Computed values

crystal; system; method; remark; initial-state O 1s binding-energy shift (relative to its element's mean in the defect-free film) [eV]; initial-state O 1s binding-energy shift (relative to the same atom without the defect) [eV]
InGaZnO4 (amorphous, low density, 4.75 g/cm³); "O atom (bonded to 1 In, 1 Ga and 1 Zn; 3.90 Å from the defect) at an O vacancy holding one H (charge +1; as H on metal; the missing O was bonded to 1 In and 2 Ga; nearest metals In at 2.0 Å, Ga at 2.7 Å, Ga at 2.9 Å, Zn at 3.2 Å and Zn at 3.3 Å)"; r²SCAN; "not checked against measurements; a learned potential made the glass; includes a lasting rearrangement of the glass; without the cell's charged background, about 0.2 eV higher per unit of positive charge; with the core hole its sign may differ"; -0.04; -0.02